{"compound": "Ag2CuNbSe4", "space_group": "I222", "method": "DFT-r2SCAN", "magnetic moment [μB/atom]": 0.00}
{"compound": "Ba3CrS5", "space_group": "P63/mcm", "method": "DFT-r2SCAN", "volume [Å³/atom]": 24.9}
{"compound": "Co2Ni2Zn", "space_group": "I4/mmm", "system": "u: 6.0, double counting: fixed, kelvin: 600", "method": "PBEsol+DMFT at 600 K with U = 6 eV and a fixed double counting", "magnetic ions' share of the states at the poorer edge of the gap by DMFT, taken as 0 if there is no gap or a wide band sets it [%]": 0.0}
{"compound": "cobalt monofluoride (CoF)", "space_group": "P1", "method": "r²SCAN+U", "formation energy [eV/atom]": -1.21}